Within r2SCAN with semicore states, an In atom (bonded to 5 O at 2.12 to 2.20 Å) in amorphous InZnO_x (In/Zn = 2/1) (pristine structure from quench run 1) (remark: such values missed their lab check, which had only other elements; a learned potential made the glass) is found to have a ¹¹⁵In NMR quadrupolar coupling parameter C_Q of 269 MHz.
Within r2SCAN, an In atom (with a share of the trapped electrons; neighbours O at 2.13, 2.14, 2.16, 2.32 and 2.38 Å; nearest metal In at 2.95 Å; 2.51 Å from the defect) at interstitial H (charge -1; as a hydroxyl; nearest metals In at 2.5 Å, Zn at 2.6 Å, In at 2.6 Å, Ga at 2.8 Å and Zn at 2.8 Å) in InGaZnO$_4$ (amorphous, quench rate = 3 K/ps) (remark: such values missed their lab check, which had only other elements; a learned potential made the glass; it may ionize in a larger cell; metals trap two of the electrons, and in HSE06 such forms are almost never as stable as charge +1) is found to have a ¹¹⁵In NMR quadrupolar coupling parameter C_Q of 269 MHz and an electric-field-gradient (EFG) asymmetry η of 0.68.
An In atom (bonded to 5 O and 1 H; to 6 O without the defect; 2.36 Å from the defect) at an O vacancy holding two H (charge +2; as one H on metal and a hydroxyl; the missing O was bonded to 4 In; nearest metals In at 2.0 Å, In at 2.1 Å, In at 2.4 Å, In at 2.6 Å and In at 3.5 Å) in amorphous InZnO_x (In/Zn = 1/1) was studied in r2SCAN (remark: such values missed their lab check, which had only other elements; a learned potential made the glass), where its ¹¹⁵In NMR quadrupolar coupling parameter C_Q equals 235 MHz and its electric-field-gradient (EFG) asymmetry η equals 0.85.
An In atom (bonded to 6 O at 2.12 to 2.30 Å) in amorphous multicomponent oxide with In, Ga and Zn cations in a mole ratio of 10:1:1 (pristine structure from quench run 3) was studied in LAK on r2SCAN geometries (remark: such values missed their lab check, which had only other elements; a learned potential made the glass), where its ¹¹⁵In NMR quadrupolar coupling parameter C_Q equals -141 MHz.
Within LAK on r2SCAN geometries, an In atom (bonded to 5 O; 2.43 Å from the defect) at interstitial H (charge +1; as a hydroxyl; nearest metals In at 2.4 Å, In at 2.5 Å, Ga at 2.6 Å, In at 2.8 Å and In at 3.0 Å) in amorphous multicomponent oxide with In, Ga and Zn cations in a mole ratio of 2:1:1 (remark: such values missed their lab check, which had only other elements; a learned potential made the glass) is found to have a ¹¹⁵In NMR quadrupolar coupling parameter C_Q of 226 MHz.
An In atom (bonded to 6 O; 2.72 Å from the defect) at an O vacancy holding two H (charge +2; as one H on metal and a hydroxyl; the missing O was bonded to 2 In, 1 Ga and 1 Zn; nearest metals Ga at 1.8 Å, In at 2.2 Å, Zn at 2.5 Å, In at 2.5 Å and In at 3.6 Å) in amorphous multicomponent oxide with In, Ga and Zn cations in a mole ratio of 2:3:1 was studied in LAK on r2SCAN geometries (remark: such values missed their lab check, which had only other elements; a learned potential made the glass; the sign means little, as η is near 1), where its ¹¹⁵In NMR quadrupolar coupling parameter C_Q equals 280 MHz.
Within HSE06 on r2SCAN geometries, an In atom (bonded to 6 O; 3.48 Å from the defect) at an O vacancy (charge +2; the missing O was bonded to 4 In; nearest metals In at 2.4 Å, In at 2.4 Å, In at 2.5 Å, In at 2.7 Å and Zn at 3.0 Å) in amorphous InZnO_x (In/Zn = 1/2) (remark: such values missed their lab check, which had only other elements; a learned potential made the glass; the structure isn't a minimum in HSE06) is found to have a ¹¹⁵In NMR quadrupolar coupling parameter C_Q of 249 MHz.
Within LAK on r2SCAN geometries, an In atom (bonded to 4 O and 1 H; to 5 O without the defect; 2.02 Å from the defect) at interstitial H (charge -1; as H on metal; nearest metals In at 1.8 Å, In at 2.0 Å, Ga at 2.8 Å, Zn at 3.3 Å and Zn at 3.4 Å) in amorphous multicomponent oxide with In, Ga and Zn cations in a mole ratio of 4:2:3 (remark: such values missed their lab check, which had only other elements; a learned potential made the glass; usually not the lowest form at this charge; includes a lasting rearrangement of the glass) is found to have a ¹¹⁵In NMR quadrupolar coupling parameter C_Q of -116 MHz.
An In atom (bonded to 5 O at 2.09 to 2.24 Å) in amorphous multicomponent oxide with In, Ga and Zn cations in a mole ratio of 4:1:1 (pristine structure from quench run 4) was studied in r2SCAN (remark: such values missed their lab check, which had only other elements; a learned potential made the glass), where its ¹¹⁵In NMR quadrupolar coupling parameter C_Q equals 184 MHz and its electric-field-gradient (EFG) asymmetry η equals 0.38.
An In atom (bonded to 4 O; to 5 O without the defect; 2.55 Å from the defect) at an O vacancy holding two H (charge 0; as two H on metals; the missing O was bonded to 3 In and 1 Ga; nearest metals Ga at 1.9 Å, In at 2.3 Å, In at 2.6 Å, In at 2.6 Å and Ga at 3.3 Å) in amorphous multicomponent oxide with In, Ga and Zn cations in a mole ratio of 2:1:2 was studied in r2SCAN (remark: such values missed their lab check, which had only other elements; a learned potential made the glass), where its ¹¹⁵In NMR quadrupolar coupling parameter C_Q equals -270 MHz and its electric-field-gradient (EFG) asymmetry η equals 0.63.
An In atom (bonded to 6 O; to 7 O without the defect; 2.47 Å from the defect) at an O vacancy holding one H (charge +1; as H on metal; the missing O was bonded to 2 In, 1 Ga and 1 Zn; nearest metals Zn at 2.0 Å, In at 2.1 Å, Ga at 2.3 Å, In at 2.5 Å and Zn at 3.2 Å) in amorphous multicomponent oxide with In, Ga and Zn cations in a mole ratio of 3:1:2 was studied in r2SCAN (remark: such values missed their lab check, which had only other elements; a learned potential made the glass), where its ¹¹⁵In NMR quadrupolar coupling parameter C_Q equals 236 MHz and its electric-field-gradient (EFG) asymmetry η equals 0.19.
Within r2SCAN, an In atom (bonded to 6 O; 2.67 Å from the defect) at interstitial H (charge -1; as a hydroxyl; nearest metals In at 2.7 Å, In at 2.7 Å, In at 2.9 Å, In at 3.0 Å and Ga at 3.0 Å) in amorphous multicomponent oxide with In, Ga and Zn cations in a mole ratio of 3:1:1 (remark: such values missed their lab check, which had only other elements; a learned potential made the glass; metals trap two of the electrons, and in HSE06 such forms are almost never as stable as charge +1) is found to have a ¹¹⁵In NMR quadrupolar coupling parameter C_Q of -84 MHz and an electric-field-gradient (EFG) asymmetry η of 0.65.
Within r2SCAN with semicore states, an In atom (bonded to 5 O at 2.06 to 2.15 Å) in amorphous multicomponent oxide with In, Ga and Zn cations in a mole ratio of 2:2:1 (pristine structure from quench run 5) (remark: such values missed their lab check, which had only other elements; a learned potential made the glass) is found to have a ¹¹⁵In NMR quadrupolar coupling parameter C_Q of 187 MHz.